compound	symmetry	system	method	result
PdGeS2Se	C2/m	Cl substituting for S (2-fold site), 1 in 12	hybrid DFT (HSE06)	calculated maximum bandgap in the neighbourhood of the Fermi energy 1.938 eV; calculated gap between the highest occupied and lowest unoccupied levels 0.000 eV
Pr2Ni2O3N	Fmmm	-	PBEsol+DMFT	largest screened d-shell local moment in the paramagnetic phase 0.314 μ_B; largest unscreened (instantaneous) d-shell local moment 1.042 μ_B; quasiparticle mass enhancement factor m*/mb 1.931
Ta2NbVN4	Pmm2	neutral Nb vacancy, 32-atom cell	DFT (LDA)	DOS within ~0.4 eV of EF 0.313 states/eV per atom; total spin moment per cell 0.009 μ_B; maximum spin magnetic moment on a single atom 0.006 μ_B
TaVB3	Cmcm	neutral V vacancy, 50-atom cell, from the pure elements	DFT (r2SCAN)	defect formation enthalpy ΔHf 3.62 eV